Q: What does r2SCAN with spin-orbit coupling in second variation give for CdMn<sub>2</sub>I<sub>6</sub> (P-31m)?
A: The r2SCAN m<sub>orb</sub> at the site with the largest local moment is 0.017 Bohr magnetons.

Q: What does DFT (PBEsol) give for Cd<sub>2</sub>Ge<sub>2</sub>Sb<sub>3</sub>N (C2)?
A: The computed electronic band gap is 0.00 eV.

Task: estimate the r2SCAN, harmonic result for Th<sub>4</sub>Ni<sub>2</sub>C<sub>5</sub> (Pmmm).
Answer: r2SCAN-calculated lowest optical vibrational frequency at Γ (minus sign for imaginary modes) -246 1/cm, highest q = 0 phonon frequency from the analytic part of the r2SCAN dynamical matrix 1021 1/cm, ω<sub>min</sub> at cell-doubling q-points (r2SCAN, negative if imaginary) -270 1/cm, r²SCAN minimum phonon frequency (negative if imaginary, otherwise set to 0) -270 1/cm and maximum phonon frequency (r2SCAN) 1027 1/cm

Q: What does r2SCAN meta-GGA give for Sc<sub>3</sub>Cu<sub>2</sub>Ga (P-3m1)?
A: The compression modulus is 93 GPa.

Q: What does r2SCAN+rVV10 give for KNbS<sub>2</sub> (P6<sub>3</sub>/mmc)?
A: The magnetization M is 0.00 μB/atom.

Task: estimate the revTPSS result for Sc<sub>2</sub>Al (P6<sub>3</sub>/mmc).
Answer: volume 20.9 A^3/atom

Q: What does r2SCAN+rVV10 give for the (100) surface of CuSbSe (Pnma)?
A: The γ<sub>surf</sub> is 0.50 J/m².

Q: What does r2SCAN meta-GGA give for a (0001) slab of RuIr (P-6m2)?
A: The γ<sub>surf</sub> is 2.70 J/m².